We ran DFT-LDA on NbVAu2Al2 (C2/m) and found that its density of states within about 0.4 eV of the Fermi level is 0.827 states/eV per atom, its spin polarisation near the Fermi level is 15.13 % and its largest spin moment on one atom is 1.432 μB. When CrFeCoSi (F-43m) is calculated with MGGAC, the density of states within about 0.2 eV of the Fermi level is 0.556 states/eV per atom, the mean Fermi velocity is 1.850 10⁵ m/s, the spin polarisation near the Fermi level is 99.93 % and the largest spin moment on one atom is 2.146 μB. When Al4Sb3As (R-3m) (external pressure of 3 GPa) is calculated with HSE06 hybrid DFT, the volume is 21.1 Å³ per atom. We ran PET-OMat-S (machine-learned potential) on Sr2Ir2InSi (P4mm) and found that its formation energy is -0.53 eV per atom.